Computed values

ordered K1.5Na0.5BO3 [#164] by r²SCAN → calculated least direct gap 1.18 eV
Bi2Te7Cl8 [#2] by HSE → calculated least direct gap 1.08 eV, calculated band gap with spin-orbit coupling 0.98 eV, calculated least direct gap with spin-orbit coupling 0.98 eV
manganese thorium nitride Mn2Th3N6 [#139] by HSE → calculated least direct gap 0.77 eV
C24H20Br2O6 [#2] by r2SCAN+rVV10 → calculated least direct gap 1.92 eV